Computed values

Within an optimally tuned hybrid (PBE-based), LiLuScTaO6 (Pm) is found to have a tuned percentage of short-range HF exchange of 27.2 % and a quadratic spread of the Wannier function used to tune the functional of 1.08 Å².
Within r²SCAN+rVV10, Bi2ZrSnS6 (P21/m) (no spin) is found to have a mean atomic volume of 24.8 Å³ per atom.
Within r²SCAN+rVV10, In5AsP4 (P4/mmm) is found to have a mean atomic volume of 22.3 Å³ per atom.
Sc3TiMnP5 (P4/nmm) was studied in r²SCAN+rVV10, where its calculated E_g equals 0.00 eV.
Within r2SCAN, the LiLa4MoRe2O12(1 1 -2) surface (P-1) is found to have a specific surface energy of 1.36 J m⁻².
LiScCrAs2 (Pnma) was studied in r²SCAN+rVV10, where its E_form equals -0.84 eV per atom.
the CuAuGa2Al2(01-15) surface (R-3m) was studied in r2SCAN, where its specific surface energy equals 1.10 J m⁻².
Within r2SCAN, the (11-20) surface of MnIr3 (P63/mmc) is found to have a specific surface energy of 2.66 J m⁻².
V8WGe (I41/a) was studied in r2SCAN, where its ρ equals 8.13 g/cc, its formation energy with respect to competing phases equals 62 meV/atom, its E_coh per atom equals 5.04 eV per atom and its density of states at the Fermi level equals 1.30 per eV per atom.
perovskite YCrO3 was studied in r²SCAN+U, where its magnetic moment per atom equals 0.00 μB per atom.
Within r²SCAN+U, FeAlVO5 (C2/c) is found to have a calculated E_g of 0.57 eV.
Sc7Pd3H8 (P4/mmm) was studied in r2SCAN, where its calculated E_g equals 0.00 eV.
Within r²SCAN+U, La2NiO4 (Cmce) is found to have a magnetic moment per atom of 0.00 μB per atom.
Within r2SCAN, Mn7C (C2/m) is found to have a ρ of 6.18 g/cc, a formation energy with respect to competing phases of 25 meV/atom, an E_coh per atom of 3.80 eV per atom and a density of states at the Fermi level of 0.51 per eV per atom.
Within r2SCAN, Mn3OsB (P4mm) is found to have a bulk elastic modulus of 144 GPa.
La2MgMoO6 (P21/c) (bands: r2scan, kelvin: 600) was studied in r²SCAN+DMFT on the frontier bands at 600 K, paramagnetic, where its paramagnetic gap from DMFT on the frontier bands equals 2.2 eV and its long-time local moment m_z (frontier-band DMFT, PM phase) equals 2 μ_B.